We ran r2SCAN+U on CaAgMo2O8 (P2_1, #4) and found that its volume is 12.9 Å³ per atom. When NaLiAl2Te4 (I-4) is calculated with r2SCAN, the volume is 32.4 Å³ per atom. When the (201) surface of Ti2TcFe (P4/mmm) is calculated with r2SCAN, the work function is 3.65 eV. We ran r2SCAN+rVV10 on K2Ca3Co8Ge8 (I4/mmm) and found that its density is 5.22 g/cm³, its energy above competing phases is 53 meV/atom, its cohesive energy is 4.15 eV/atom and its states at Fermi level is 0.32 per eV per atom. We ran r2SCAN+rVV10 on the (112) surface of Zn3In3As4Te2 (P-4m2) and found that its surface energy is 0.63 J/m². When NaNdS2 (R-3m, #166) is calculated with r2SCAN, the formation energy is -2.08 eV per atom. When LiAc2AgO4 (P-1, #2) is calculated with r2SCAN, the energy of the cheapest swap of two unlike atoms is 0.58 eV. We ran r2SCAN+rVV10 on Ho3Er2Se6 (C2/m, #12) (remark: 4f moments left out) and found that its magnetic moment is 0.00 μB per atom. We ran r2SCAN on Sc3SiS2 (Immm, #71) and found that its calculated band gap is 0.00 eV. We ran r2SCAN+rVV10 on a Pd3Pb3Bi4(01-12) slab (R-3, #148) and found that its work function is 4.12 eV. We ran r2SCAN+rVV10 on TlBiMn2O6 (R3) and found that its formation energy is -1.70 eV per atom. We ran r2SCAN on a NaAlGeO4(100) slab (Pna2_1, #33) and found that its surface energy is 1.14 J/m². We ran r2SCAN on ErAu3 (Pmmn, #59) and found that its formation energy is -0.79 eV per atom. Experiment gives Ta2O5 (phase not stated) a formation enthalpy of -2100 kJ/mol (298 K). When tantala (Ta2O5) (Imma, #74) is calculated with r2SCAN+rVV10, the formation energy is -3.03 eV per atom. When UPt3 (P63/mmc) is measured, the bulk modulus is 208 GPa (hexagonal, adiabatic, approximate). We ran PBEsol on UPt3 (P6_3/mmc, #194) and found that its bulk modulus is 226 GPa. When BiAlSn6O16 (P2, #3) is calculated with HSE06, the calculated band gap is 2.45 eV.